Calculated properties

Compound, Symmetry, Case, Functional, QTAIM charge of a single O atom 3.2 Å away from the defect centre [e], QTAIM charge of a single O atom 3.4 Å away from the defect centre [e], QTAIM charge of a single Ga atom 3.5 Å away from the defect centre [e], 2-atom average of the O net atomic charge (Bader) at 3.5 Å from the defect center [e], QTAIM charge of a single In atom 3.5 Å away from the defect centre [e], QTAIM charge of a single Zn atom 3.5 Å away from the defect centre [e]
IGZO, P2/m, "silicon–nitrogen defect pair (Si_Ga–N_O), q = +2 defect on the O lattice site having 2 Ga at d = 1.90 Å and 2 Zn at d = 1.99–2.34 Å, Ga/Zn row-ordered model", DFT (r2SCAN), -1.29, -1.29, 1.91, -1.28, 1.95, 1.32